Simulation summary

We ran r²SCAN on SrMgAg₂ (P6₃/mmc, hexagonal) and found that its net magnetic moment μ is 0.0 μ_B/atom. When Zr3GaC (Pm-3m) is calculated with r²SCAN, the net magnetic moment μ is 0.0 μ_B/atom. We ran r²SCAN on dihafnium nitride (P4₂/mnm, tetragonal) and found that its net magnetic moment μ is 0.0 μ_B/atom. We ran r²SCAN on ZrTiC (C2/m, monoclinic) and found that its net magnetic moment μ is 0.0 μ_B/atom.